We ran HSE06 on Ag2Ba3Sn2 (space group C2/m) and found that its calculated electronic band gap is 0.00 eV.
When AlGe5Ru4 (space group Amm2) is calculated with PBEsol, the calculated electronic band gap is 0.00 eV.
We ran PBEsol on Al5P2Sb3 (space group Imm2) and found that its calculated electronic band gap is 0.34 eV.
When C14 TiZn2 is calculated with r²SCAN, the calculated electronic band gap is 0.00 eV.